Computed values

[r2SCAN+rVV10] Ag5InTe6 (C2/m): average Bader volume of Ag = 19.9 Å3, average Bader volume of In = 19.7 Å3, average Bader volume of Te = 30.8 Å3
[r2SCAN+rVV10] orthorhombic CsLiAc₂Se₄ (Cmcm): average Bader volume of Cs = 39.2 Å3, average Bader volume of Li = 3.8 Å3, average Bader volume of Ac = 26.3 Å3, average Bader volume of Se = 42.8 Å3